Computed values

1. InGaZnO4 in a low-density amorphous state at 5.53 g/cm³, O atom (bonded to 2 In, 1 Ga and 1 Zn; 3.93 Å from the defect) at an O vacancy holding one H (charge -1; as H on metal; the missing O was bonded to 2 In and 1 Zn; nearest metals Zn at 1.7 Å, In at 1.7 Å, In at 2.3 Å, Zn at 3.2 Å and In at 3.3 Å): r2SCAN (remark: not checked against measurements; a learned potential made the glass; metals trap two of the electrons, and in HSE06 such forms are almost never as stable as charge +1; without the cell's charged background, about 0.2 eV higher per unit of positive charge; with the core hole its sign may differ) initial-state chemical shift of the O 1s binding energy from its mean in the defect-free film 0.66 eV, initial-state chemical shift of the O 1s XPS binding energy from the same atom's defect-free value -0.05 eV
2. O-site F in amorphous In-Zn mixed oxide ([In]:[Zn] = 1:1), averaged over sites: DD-PBE0 (remark: a learned potential made the glass; not checked against measurements; the sites that gave a value needn't be typical) reaction energy ΔE for V_O (charge 0) + ½F2 → filled site (charge +1) with EF at the conduction band minimum (negative if favourable) -4.24 eV
3. Si(110):H (1 H per top Si), etch step (*Si)SiF3 + HF(g) + NH3(g) → *SiH + NH3(g) + SiF4(g) (HF breaking the last Si-Si back bond, with NH3 as the proton's relay; once the site has reacted with 2 HF), cell area 1.25 nm²: HSE06-D3(BJ)//r2SCAN+rVV10 with a ωB97M-V cluster correction (remark: not checked against measurements; may include the relief of strain in an etched pit) relative energy of the separated products (separated reactants = 0) -2.59 eV, adsorbed product complex energy with respect to the isolated reactants -3.01 eV, E(both gaseous products desorbed) − E(both adsorbed) 0.41 eV
4. cubic dysprosium sesquioxide, Al_Dy defect, 8a site, 6-fold coordinated by O, average neighbour distance 2.28 Å, at the chemical potentials giving the lowest formation energy, μ_Al = -6.92 eV and μ_Dy = -7.83 eV referenced to the elements: r2SCAN with HSE06 band edges (remark: the guest's 4f shell is frozen; not checked against measurements) formation energy (charge +3, Fermi level at VBM) -0.03 eV, formation energy (charge +2, Fermi level at VBM) 0.41 eV, formation energy (charge 0, Fermi level at VBM) 1.78 eV, formation energy (charge -2, Fermi level at VBM) 12.89 eV, defect formation energy at mid-gap 1.78 eV
5. thermal ALD of Cu on Cu(111) from Cu(dmap)2, then B2H6, doses: 10 Pa for 2 s then 100 Pa for 10 s, with 5 s purges, dmap: 1-dimethylamino-2-propoxide: a mean-field microkinetic model on optB88-vdW//rev-vdW-DF2 (worse than guessing on published processes) (remark: this model missed its lab check; the precursor already loosens a ligand as it lands; the model has no sink for the precursor's carbon, so any that stays limits growth; unlimited, CVD-like growth from an endless supply of gas) net growth per cycle (GPC) of Cu at 100 °C 88 atoms/nm²
6. gas-phase dissociative electron attachment e⁻ + HfBr(NMe2)2 → Hf(NMe2)2⁻ + Br: PBE0-D3(BJ)//ωB97X-D3(BJ) (remark: not checked against measurements) 0 K thermochemical threshold energy 4.57 eV
7. AlBr2I* on Al-terminated Al3Ti(110): detailed balance with unit sticking on RPBE//rev-vdW-DF2 (remark: the same calculation in rev-vdW-DF2 missed its lab check on binding energies) log10 of the desorption rate constant in s⁻¹ at 200 °C 4.3, log10 of the desorption rate constant in s⁻¹ at 300 °C 6.5, log10 of the desorption rate constant in s⁻¹ at 400 °C 8.0
8. α-cristobalite SiO2(101) with 4.9 OCH3 per nm², recoil ejection of H from the surface, outermost H atom with 1 H-C bond to the surface, 4.96 eV recoil along the outward surface normal, 1.63 nm² cell, 0 K, single trajectory: r2SCAN molecular dynamics surface-normal KE of H (t = 1.88 fs) 3.16 eV, surface-normal KE of H (t = 4.51 fs) 1.24 eV, surface-normal KE of H (t = 8.66 fs) 0.54 eV, surface-normal KE of H (t = 14.52 fs) 0.30 eV, surface-normal KE of H (t = 21.93 fs) 0.20 eV
9. tetragonal rutile tin(IV) oxide, nearest-neighbor Ta_Sn–Zn_Sn pair, net charge -1 e: r2SCAN average Bader charge of 2 Sn atoms 4.5 Å from the defect center 2.57 e, Bader charge of one Sn atom 4.7 Å from the defect center 2.58 e, Bader charge of one Sn atom 4.9 Å from the defect center 2.58 e
10. an isolated pair of neutral N and S atoms, lowest electronic state found, classical scattering by the repulsive part of the potential, S striking N at rest, by laboratory energy: scalar-relativistic r2SCAN (remark: not checked against measurements) Sn at 329 eV 279 eV Å², Sn at 987 eV 457 eV Å², Sn at 3289 eV 621 eV Å², Sn at 9867 eV 726 eV Å²
11. the gas-phase dissociative ionization e⁻ + CHFI2 → CFI2 + H⁺ + 2 e⁻: r2SCAN-D4//ωB97X-D3(BJ) 0 K thermochemical threshold energy 17.36 eV
12. bare Mo(110), O atom (bonded to C, and to Mo of the surface) of intact adsorbed benzaldehyde, coverage 0.89 per nm²: RPBE ΔSCF on r2SCAN+rVV10 geometries (remark: its lab check passed, but had no case like this) O 1s XPS peak position on a Fermi-referenced binding-energy scale calibrated with one measured line 530.94 eV
13. 3C-SiC (F-43m) with As on 1.56% of the Si sites (7.6×10²⁰ cm⁻³), periodic array of neutral dopants, at the undoped r2SCAN lattice: r2SCAN (remark: not checked against measurements) (EF − E_CBM)_SOC − (EF − E_CBM)_noSOC for the rigid-band pristine host with the same number of electrons 0.000 eV
14. gas-phase reaction GeMe4 + NH3 → GeMe3(NH2) + CH4: transition-state theory on ωB97M-V//PBE0-D3(BJ) (remark: not checked against measurements; the barrier from the reactants' complex may be much higher) log10 of the reaction frequency per molecule (s⁻¹) in 100 Pa of co-reactant at 200 °C -22.2, log10 of the reaction frequency per molecule (s⁻¹) in 100 Pa of co-reactant at 300 °C -17.7, log10 of the reaction frequency per molecule (s⁻¹) in 100 Pa of co-reactant at 400 °C -14.6
15. gaseous HfF4(NH3), name: amminetetrafluorohafnium: ωB97M-V//ωB97X-D3(BJ) N 2p component of the MO emptied upon vertical ionization 50 %, F 2p component of the MO emptied upon vertical ionization 42 %, N 2s component of the MO emptied upon vertical ionization 4 %, r.m.s. radius of the orbital that loses an electron on vertical ionisation 1.9 angstrom
16. a regular C-C bond near the interface of SiO2 on the polar faces of 4H-SiC (model 4), 1.1 Å into the 4H-SiC from interface 1, the Si face, (0001), of 4H-SiC against SiO2, total charge 0, reaction: C-C + H2 → C-H + H-C: HISS (remark: one path at one site in one model; not checked against measurements) activation energy of the forward reaction 3.73 eV, activation energy for the reverse reaction, Ea,r 3.86 eV, ΔE_rxn -0.13 eV
17. aqueous oxidation of the Si-Si bond of SiH3-SiH3 (a cluster model of silicon) by H2SO5, one-step oxidation by 1 molar preassociated etchant with 3 added explicit waters: DLPNO-CCSD(T)/CBS//B3LYP-D4 plus ωB97M-V/SMD solvation (remark: this method missed its lab check; the change with temperature is unreliable) log10 of the pseudo-first-order Eyring rate constant per bond in s⁻¹ at 80 °C and 1 mol/L preassociated etchant -6.7, log10 of the pseudo-first-order Eyring rate constant per bond in s⁻¹ at 130 °C and 1 mol/L preassociated etchant -5.2
18. reaction AlCpCl* → Al(Cp)* + Cl* on Al/Rh-terminated RhAl(110): RPBE//rev-vdW-DF2 (remark: this method puts whole depositions too far uphill) ΔEr (each adsorbed species calculated separately) -0.28 eV
19. the gas-phase dissociative ionization e⁻ + NEtMe → CH3CH2NCH2 + H⁺ + 2 e⁻, parent molecule: ethylmethylaminyl radical: B2GP-PLYP-D3(BJ)//ωB97X-D3(BJ) (remark: not checked against measurements) 0 K thermochemical threshold energy 14.98 eV
20. Ge-doped polar orthorhombic (Pca2_1) ZrO2 with Ge on 3.12% of the cation sites and uncompensated vacancies on 1.56% of the O sites, fully relaxed (zero stress), one Zr31GeO63 SQS realization, single ferroelectric domain, Voigt axes 1 ∥ long lattice vector and 3 ∥ P counted from fluorite: r2SCAN (remark: not checked against measurements) elastic constant C44 82 GPa, elastic constant C55 77 GPa, elastic constant C66 109 GPa
21. non-crystalline HfO2 with 6.7 surface OH groups per square nanometer, reaction C6H11* + H2 → C6H12 + H* at a full inhibitor layer of 3-hexyne (bound by hexyne + H* → C6H11*; 2.5 per nm²), lateral cell area 1.19 nm², under 10 Pa of gas: transition-state theory on ωB97M-V//r2SCAN+rVV10 (remark: r2SCAN+rVV10 missed its lab check on layers' densities and losses; a higher saddle may lie on the way; one patch of a glass that a learned potential made; with estimated vibrations) log10 of the forward rate constant from the adsorbed state (s⁻¹) at 250 °C -19.5
22. hafnium(IV) silicate (HfSiO4) (space group I4_1/amd), nearest-neighbor Y_Hf–H_i pair, charge 0, C1 symmetry, local vibrational mode: the 4th highest of 4, a bend or wag of H across its bond to O, in a phonon gap: r2SCAN mode kinetic energy fraction on the defect H 0.57, squared amplitude of the normalised mass-weighted eigenvector on one O atom at a distance of 0.99 Å from the defect H 0.21, fraction of the mode's kinetic energy on a nearby Si atom 0.10, inclination to the c axis of the motion of the hydrogen atom in the defect 28 degrees
23. monoclinic HfO2(010) between Mo(110) electrodes, O atom (bonded to 2 Hf at 2.09 to 2.72 Å and 3 Mo at 2.12 to 2.16 Å; 1.4 Å outside the electrode's outer plane) in a stack: PBEsol ΔSCF on r2SCAN geometries (remark: atoms' shifts narrowly missed their lab check; one small model of the interface; the oxide's binding energies are probably too high) Fermi-level-referenced O 1s binding energy (calibrated with one measured line) 531.41 eV
24. porous OSG (SiCOH) with CH3/Si = 2/3 (Si27C18O45H54 cell), one H2 molecule, most stable site in a single supercell, center 2.8 Å from the nearest unperturbed host atom, shortest guest–host distance d(H–H) = 2.78 Å, static: r2SCAN+rVV10 (remark: the glass is a bond-switching model) highest harmonic frequency from the guest-only partial Hessian 4360 cm-1, 2nd highest harmonic frequency from the guest-only partial Hessian 190 cm-1, 3rd highest guest harmonic frequency in the frozen-host approximation 160 cm-1, 4th highest harmonic normal-mode frequency of the gas species with the glass network fixed 140 cm-1